Crystal; Theory; Remark; Result
H_O in a-GaZnO (Ga:Zn = 5:1); DFT (r2SCAN); "a learned potential made the glass; not checked against measurements"; "standard deviation over sites of the reaction energy per H of filling the vacancy from H2 gas (charge 0 when empty and +1 when filled, Fermi level at the conduction band minimum) 0.45 eV; standard deviation over sites of the reaction energy per H of filling the vacancy from H2 gas (charge +2 when empty and +1 when filled, Fermi level at the conduction band minimum) 0.62 eV"
two H trapped at one O vacancy in amorphous In–Ga–O with an In:Ga cation ratio of 1:1; DFT (r2SCAN); "a learned potential made the glass; not checked against measurements"; "standard deviation over sites of the reaction energy per H of filling the vacancy from H2 gas (charge 0 when empty and 0 when filled, Fermi level at the conduction band minimum) 0.19 eV; standard deviation over sites of the reaction energy per H of filling the vacancy from H2 gas (charge +2 when empty and 0 when filled, Fermi level at the conduction band minimum) 0.40 eV"